DFT results

## AlGaIn3P4As in Cm
GGA-PBEsol results
formation energy: -0.29 eV/atom